First-principles data

[ωB97X-D3(BJ)] gaseous SiCl3(OSiH3), name: trichloro(siloxy)silane: Hirshfeld charge of the silicon centre = 0.42 e, net charge on each Cl atom from Hirshfeld population analysis = -0.09 e, Hirshfeld charge on the siloxo ligand = -0.14 e